Calculated properties

[HSE06 hybrid DFT] CaIr3Ti2 (P4/mmm), neutral interstitial iridium, 54-atom supercell, referenced to the pure elements (remark: doubtful: it includes the strain energy of another functional's geometry): defect formation energy = 3.40 eV
[r2SCAN+D3(BJ)-ATM] ordered Sc0.125In0.75Ga0.125N (C2/m), neutral nitrogen monovacancy (site 2 of 4), 32-atom supercell, referenced to the pure elements (remark: doubtful: it includes the strain energy of another functional's geometry): defect formation energy = 2.04 eV
[HSE06 hybrid DFT] CGeSi3 (Cm), neutral carbon monovacancy (next to 1 Ge and 3 Si), 40-atom supercell, referenced to the pure elements (remark: doubtful: it includes the strain energy of another functional's geometry): defect formation energy = -0.93 eV
[DFT (PBEsol)] Ag2SnAsSe4 (P1), neutral As vacancy, 32-atom cell, from the pure elements: defect formation energy = 0.20 eV
[DFT (PBEsol)] Al3Ga2In2N7 (Cm), neutral gallium antisite on the aluminum site (site 1 of 3), 28-atom supercell, referenced to the pure elements (remark: doubtful: the cell isn't fully relaxed): defect formation energy = 1.82 eV
[r2SCAN+D3(BJ)-ATM] Ga3AlSe4 (P63mc), neutral Se vacancy (site 4 of 4), 48-atom cell, from the pure elements: defect formation energy = 3.26 eV
[DFT-LDA] Ag2Au2BiSn (I4mm), neutral tin antisite on the bismuth site, 30-atom supercell, referenced to the pure elements (remark: doubtful: it includes the strain energy of another functional's geometry): defect formation energy = -0.18 eV
[DFT (PBEsol)] Pd9Sb2Ta (P4/mmm), neutral tantalum antisite on the antimony site, 24-atom supercell, referenced to the pure elements: defect formation energy = 0.09 eV
[HSE06 hybrid DFT] GaAl6P4As3 (Imm2), neutral Ga-on-P antisite (site 2 of 2), 28-atom cell, from the pure elements (remark: doubtful: it includes the strain energy of another functional's geometry): defect formation energy = 3.94 eV
[DFT (PBEsol)] C2Hf2N3Ti3 (Imm2), neutral hafnium antisite on the titanium site (site 1 of 3), 50-atom supercell, referenced to the pure elements: defect formation energy = -0.17 eV
[SevenNet-l3i5 (machine-learned potential)] Cd2OS (P3m1), neutral interstitial cadmium, 36-atom supercell, referenced to the pure elements: defect formation energy = 0.86 eV
[r2SCAN+D3(BJ)-ATM+SOC] Zr3Ta5C8 (Cm), neutral Ta vacancy (site 2 of 5), 48-atom cell, from the pure elements (remark: doubtful: it includes the strain energy of another functional's geometry): defect formation energy = 5.91 eV
[r2SCAN meta-GGA] HfMoO4 (I41/amd), neutral Xe interstitial, 24-atom cell, from the pure elements (remark: doubtful): defect formation energy = 12.01 eV
[r2SCAN+SOC] Pt2Au13 (P-1), neutral Au vacancy (site 6 of 7), 30-atom cell, Au-rich (remark: doubtful: it includes the strain energy of another functional's geometry): defect formation energy = 0.72 eV
[HSE06 hybrid DFT] GaIr4MgZn2 (P4/mmm), neutral gallium antisite on the zinc site (site 2 of 2), 32-atom supercell, referenced to the pure elements (remark: doubtful: it includes the strain energy of another functional's geometry): defect formation energy = -1.23 eV
[DFT (PBEsol)] Sc4In3AlN8 (Pm), neutral N interstitial, 32-atom cell, from the pure elements: defect formation energy = 2.87 eV
[r2SCAN meta-GGA] AsSb3Te3 (C2/m), neutral lithium interstitial, 42-atom supercell, referenced to the pure elements (remark: doubtful: it includes the strain energy of another functional's geometry): defect formation energy = -0.67 eV
[MACE-MPA-0+D3(BJ) (machine-learned potential)] HfLa2O7Zr (Imma), neutral lanthanum monovacancy (site 2 of 2), 44-atom supercell, referenced to the pure elements: defect formation energy = 12.05 eV
[r2SCAN+rVV10] CoIrLaSi2 (I-4m2), neutral cobalt monovacancy, 25-atom supercell, referenced to the pure elements: defect formation energy = 1.56 eV
[DFT (PBEsol)] AgCuGeHgSe4 (I-4), neutral silver antisite on the germanium site, 32-atom supercell, referenced to the pure elements: defect formation energy = 1.55 eV
[mBEEF] Ag2O7P2 (C2/m), neutral oxygen monovacancy (site 2 of 3), 33-atom supercell, referenced to the pure elements (remark: doubtful: it includes the strain energy of another functional's geometry): defect formation energy = 3.12 eV
[PET-OMat-S (machine-learned potential)] Rh4Ni (I4/m), neutral Rh vacancy, 30-atom cell, Rh-rich: defect formation energy = 1.78 eV
[mBEEF] Ag3GeS4 (I-42m), neutral helium interstitial, 32-atom supercell, referenced to the pure elements (remark: doubtful: it includes the strain energy of another functional's geometry): defect formation energy = 0.68 eV
[DFT (PBEsol)] CaK2O4Sn (P2/m), neutral potassium monovacancy (site 1 of 2), 32-atom supercell, referenced to the pure elements: defect formation energy = 2.91 eV
[r2SCAN meta-GGA] PdSc (Pm-3m), neutral scandium monovacancy, 32-atom supercell, Sc-rich conditions: defect formation energy = 2.27 eV
[DFT (PBEsol)] GdPd2O4 (I41/a), neutral B interstitial, 28-atom cell, from the pure elements: defect formation energy = -1.66 eV
[DFT (PBEsol)] SrAu10Zn2 (P-1), neutral Au vacancy (site 3 of 6), 26-atom cell, from the pure elements: defect formation energy = 0.82 eV
[SevenNet-l3i5 (machine-learned potential)] CdO3Sb (R3), neutral fluorine interstitial, 30-atom supercell, referenced to the pure elements: defect formation energy = -2.28 eV
[DFT-LDA] As4Ga4InN (Cm), neutral arsenic monovacancy (site 4 of 4), 30-atom supercell, referenced to the pure elements (remark: doubtful: it includes the strain energy of another functional's geometry): defect formation energy = 2.60 eV
[HSE06 hybrid DFT] Al3RhSc2Si2Y (Amm2), neutral silicon monovacancy, 36-atom supercell, referenced to the pure elements (remark: doubtful: it includes the strain energy of another functional's geometry): defect formation energy = 2.69 eV
[TM] AuLa2PtZn4 (Amm2), neutral gold monovacancy, 32-atom supercell, referenced to the pure elements (remark: doubtful: it includes the strain energy of another functional's geometry): defect formation energy = 1.74 eV
[HSE06 hybrid DFT] BiFeO4 (I4_1md), neutral bismuth monovacancy, 36-atom supercell, referenced to the pure elements (remark: doubtful: it includes the strain energy of another functional's geometry): defect formation energy = 10.96 eV